GaAs [F-43m], Te on As's site at the As core of the perfect 60° dislocation, Burgers vector 1/2⟨110⟩, line along ⟨110⟩, glide plane (111), core structure: glide set, with a 5/7 ring and a single period, one defect per 16.0 Å of line by r²SCAN (remark: this method missed its lab check in Si; includes the potential of a charged line, which depends on the cell) -> segregation energy to the dislocation with E_F at VBM + 0.16 eV, sign chosen so that positive means attraction 0.37 eV, segregation energy to the dislocation with E_F at VBM + 0.72 eV, sign chosen so that positive means attraction 0.37 eV
a-In–Ga–Zn–O with cation ratio In:Ga:Zn = 4:2:3, H on metal at an O vacancy holding two H (charge 0) by HSE06 on r2SCAN geometries (remark: such values missed their lab check, which had only other elements; a learned potential made the glass) -> absolute ²H quadrupole coupling constant C_Q, averaged over 12 sites 0.061 MHz, ²H nuclear quadrupole coupling constant C_Q (absolute value, minimum over 12 sites) 0.034 MHz, ²H C_Q magnitude (max. of 12 sites) 0.095 MHz, standard deviation (1σ) of the magnitude of the ²H quadrupolar coupling constant C_Q over 12 sites 0.019 MHz
amorphous In-Zn oxide (In:Zn = 1:2), Zn atom (with a share of the trapped electrons; neighbours O at 1.90, 2.03 and 2.09 Å; nearest metal Zn at 2.43 Å; 2.95 Å from the defect) at interstitial H (charge -1; as a hydroxyl; nearest metals Zn at 2.5 Å, Zn at 2.5 Å, In at 2.7 Å, In at 2.9 Å and Zn at 3.0 Å) by r²SCAN (remark: not checked against measurements; a learned potential made the glass; it may ionize in a larger cell; metals trap two of the electrons, and in HSE06 such forms are almost never as stable as charge +1; includes a lasting rearrangement of the glass; without the cell's charged background, about 0.2 eV higher per unit of positive charge; with the core hole its sign may differ) -> Zn 1s BE shift (initial state only) vs. mean Zn BE of the defect-free film 0.64 eV, Zn 1s binding energy shift in the initial-state approximation, relative to the same atom without the defect 0.35 eV
N on O's site near the interface of amorphous Al2O3 on β-Ga2O3(-201), site 5.9 Å deep in the β-Ga₂O₃ layer from interface 1 by TASK (remark: one site in one model; shallow levels aren't counted) -> preferred charge state for Fermi level at VBM (β-Ga₂O₃) 1 e, stable defect charge with Fermi energy at the conduction band bottom of β-Ga₂O₃ -1 e
α-alumina [R-3c, No. 167], Y–vacancy defect pair (Y_Al–V_O), spin state with total moment 0 μB for defect charge 0 and 1 μB for defect charge -1 by HSE (remark: such barriers missed their lab check, and real ones can be far lower) -> ΔE_b for electron capture, q = 0 (classical, from potential energy curves along the configuration coordinate) 0.00 eV, Marcus barrier for electron capture in charge state 0 0.00 eV
SiO₂/4H-SiC (polar faces), C atom (bonded to 1 C at 1.58 Å and 3 Si at 1.91 to 1.95 Å; 1.7 Å from the defect's centre; 3.2 Å into the 4H-SiC from the interface at the C face (000-1) of 4H-SiC) at a Si vacancy (charge +1; spin moment 1 μB; 3.8 Å into the 4H-SiC from the interface at the C face (000-1) of 4H-SiC) in a stack by PBEsol ΔSCF on HSE06 geometries (remark: atoms' shifts narrowly missed their lab check; one small model of the interface; the mean of any spin-split line; atoms move off their sites) -> C 1s XPS peak shift toward higher binding energy relative to the mean line inside defect-free 4H-SiC 1.15 eV
the reaction Sc(N(CH3)2)2* → Sc(N(CH3)2)* + N(CH3)2* on Sc/Si-terminated ScSi(010) (axes c < a < b) by optB88-vdW//rev-vdW-DF2 (remark: the same calculation in rev-vdW-DF2 missed its lab check; the saddle has no imaginary mode on a rigid slab) -> barrier height from the adsorbed reactant to the transition state 1.13 eV
amorphous gallium zinc oxide with an atomic Ga:Zn ratio of 1:5, Zn atom (neighbours O at 1.86, 1.93, 1.97 and 2.11 Å; nearest metal Zn at 2.58 Å; 2.84 Å from the defect) at interstitial H (charge +1; as a hydroxyl; nearest metals Zn at 2.4 Å, Ga at 2.5 Å, Zn at 2.6 Å, Zn at 2.6 Å and Zn at 2.8 Å) by r²SCAN (remark: not checked against measurements; a learned potential made the glass; includes a lasting rearrangement of the glass; without the cell's charged background, about 0.2 eV higher per unit of positive charge; with the core hole its sign may differ) -> Zn 1s BE shift (initial state only) vs. mean Zn BE of the defect-free film 0.00 eV, Zn 1s binding energy shift in the initial-state approximation, relative to the same atom without the defect 0.30 eV
a-In–Ga–Zn–O with cation ratio In:Ga:Zn = 5:1:6, Zn atom (bonded to 4 O; 3.26 Å from the defect) at interstitial H (charge +1; as a hydroxyl; nearest metals Ga at 2.6 Å, In at 2.7 Å, In at 2.8 Å, In at 2.9 Å and Zn at 3.3 Å) by r²SCAN (remark: not checked against measurements; a learned potential made the glass; without the cell's charged background, about 0.2 eV higher per unit of positive charge; with the core hole its sign may differ) -> Zn 1s BE shift (initial state only) vs. mean Zn BE of the defect-free film -0.40 eV, Zn 1s binding energy shift in the initial-state approximation, relative to the same atom without the defect 0.09 eV
Al₃GaP₄ [P-43m, No. 215], Pb substitutional on Al (Pb_Al), chemically ordered alloy, elemental reservoirs (Δμ_i = 0 for all species) by HSE (remark: a lower state may be missing; not checked against measurements) -> formation energy with the Fermi level at midgap 2.37 eV, lowest-formation-energy charge state at midgap 1 e, defect formation energy ΔH_D,q (q = +1, E_F = E_V) 1.21 eV, defect formation energy ΔH_D,q (q = 0, E_F = E_V) 3.10 eV, defect formation energy ΔH_D,q (q = -1, E_F = E_V) 5.36 eV
gaseous Al(nPr)Cl, name: chloro(propyl)aluminium by binary-encounter-Bethe (BEB) theory on G0W0 levels//ωB97X-D3(BJ) (remark: this method missed its lab check) -> σ_max (total electron-impact ionization) 15.9 Å²
α-quartz silica [P3₂21, No. 154], C–Mg defect pair (C_O–Mg_Si), lowest-energy structure taken separately for each charge by HSE (remark: the supercell may bias an open shell's anisotropy; depends on the cell's size; not checked against measurements) -> change in formation energy per unit tensile biaxial strain in the (001) plane for charge state -1 with the Fermi level at the valence band maximum 86 meV/%, lowest slope of formation energy vs. tensile strain among defect orientations, uniaxial stress along [100], charge -1, Fermi level at the valence band maximum -66 meV/%, maximum strain derivative of the defect formation energy over orientations, uniaxial tension along [100], charge state -1, Fermi level at the VBM 139 meV/%
aminated monoclinic HfO2(001), with 3.8 bridging NH2 and 3.8 bridging OH per nm², gain peak (mostly the antisymmetric deformation of CH3 bonded to Si) in the infrared difference spectrum (after less before, reacting groups only, field normal to the surface, 20 cm-1 line width) of the step N-H* + SiMe3(NMe2) → N-SiMe3* + HNMe2, 1.1 nm² cell by r2SCAN+rVV10 (remark: not checked against measurements; the product may have lower forms) -> increase in infrared intensity per cell (equivalent single line of the same height) 5.3 km/mol
barium fluoride (BaF₂) [Fm-3m, No. 225], CaF2-type, under pure shear stress on (001) along [100] by r²SCAN (remark: past the first instability in r2SCAN) -> shear stress based on instantaneous area at a shear strain γ of 31.5% 7.39 GPa, shear stress based on instantaneous area at a shear strain γ of 35% 7.74 GPa, shear stress based on instantaneous area at a shear strain γ of 38.5% 7.91 GPa, shear stress based on instantaneous area at a shear strain γ of 42% 7.87 GPa, shear stress based on instantaneous area at a shear strain γ of 45.5% 7.63 GPa
reaction Hf(N(CH3)2)3(NH3)(Cp)* → Hf(HN(CH3)2)(N(CH3)2)2(NH2)(Cp)* on Hf/N-terminated HfN(100) by harmonic transition-state theory on rev-vdW-DF2 (remark: this method missed its lab check on barriers; a much lower path may exist) -> base-10 logarithm of the forward reaction rate constant in s⁻¹ at 200 °C -4.0, base-10 logarithm of the forward reaction rate constant in s⁻¹ at 300 °C -1.0, base-10 logarithm of the forward reaction rate constant in s⁻¹ at 400 °C 1.0, log10 of the reverse rate coefficient in s⁻¹ at 300 °C -7.9
Sn dopant at a symmetric tilt grain boundary in bcc Mo (Σ17, boundary plane (530), rotation axis [001]), substitutional (Mo replaced), solute loading 3.46 atoms per nm² by PBEsol + Landauer transport (remark: the same calculation in r2SCAN missed its lab check on pure metals' clean boundaries; may not be converged) -> excess specific resistance relative to the clean boundary 0.117 fΩ m², ASR (area-specific resistance) 0.928 fΩ m², R̄ 53.5 %, Landauer conductance per unit cross-sectional area 0.5760 ×10¹⁵ S/m²